Computed values

We ran N12-SX on the (11-20) surface of InAl3As4 [P3m1] (4.1 Å film) and found that its theoretical smallest direct gap is 2.800 eV.

When C_N (site 4 of 5) in AlGa5N5P [No. 8] (20% C doping) is calculated with TASK, the theoretical gap between filled and empty levels is 0.000 eV.

We ran DFT-PBEsol on GaIn2La6Ge [No. 22] and found that its density of states within about 0.4 eV of the Fermi level is 0.870 states/eV per atom and its highest zone-centre vibration of the computed cell is 163.9 cm⁻¹.

We ran DFT-PBEsol on Bi_Zr in a sheet of ordered Hf0.5Zr0.5SSe (25% Bi doping) and found that its theoretical widest gap near the Fermi level is 0.989 eV and its theoretical gap between filled and empty levels is 0.000 eV.

We ran DFT (r2SCAN) on Ba6O5F [C2/m] and found that its volume is 21.2 Å³ per atom.

We ran HISS on Zn3AgBa2Sb4 [No. 21] and found that its density of states within about 0.4 eV of the Fermi level is 0.193 states/eV per atom.

When the (010) surface of AgZnGaSe3 [Cm] (10.0 Å film) is calculated with optB86b-vdW, the ionization potential is 5.71 eV.

When Ag_Pt (next to 6 Pt and 6 Rh) in Pt5Rh3 [No. 139] (on 1 of 20 sublattice sites) is calculated with DFT (r2SCAN), the lattice constant a is 5.513 Å, the lattice constant c is 7.762 Å, the mean distance from the doped site to its 12 nearest neighbours is 2.767 Å and the change in volume per atom is 0.298 %.

We ran DFT (r2SCAN) on Ti8Cd3Cu [C2/m] and found that its density of states within about 0.4 eV of the Fermi level is 0.763 states/eV per atom.

We ran DFT (r2SCAN) on a NiMg2O3(11-20) slab [No. 164] (7.5 Å thick layer) and found that its surface energy is 2.40 J/m².

We ran hybrid DFT (HSE06) on titanite-type CaGe2O5 [No. 15] and found that its theoretical widest gap near the Fermi level is 4.608 eV and its theoretical gap between filled and empty levels is 4.608 eV.

When a Mn2Rb3Br7(0 0 1) slab [No. 139] (13.6 Å thick layer) is calculated with HISS (remark: not the ground state), the ionization potential is 6.03 eV.

When a Ga2Zn4Y(1 0 0) slab [No. 65] (10.1 Å thick layer) is calculated with DFT (r2SCAN), the mean distance to the nearest neighbour is 2.597 Å, the distance between the film's outermost nuclei is 8.537 Å and the shortest distance between two atoms is 2.399 Å.

We ran AM05 on Bi_Si in Rh5Sc2B2Si [No. 127] (on 1 of 4 sublattice sites) (remark: doubtful: it includes the strain energy of another functional's geometry) and found that its substitution energy is 2.81 eV.

We ran MS0 on the (100) surface of PbFCl-type CeOCl [P4/nmm] (4.0 Å film) and found that its net magnetic moment is 0.33 μB per atom.

When Te substituting for S (site 2 of 2) in SrB2S4 [P2/m] (1 in 16) is calculated with LAK (remark: doubtful: it includes the strain energy of another functional's geometry), the substitution energy is 2.01 eV.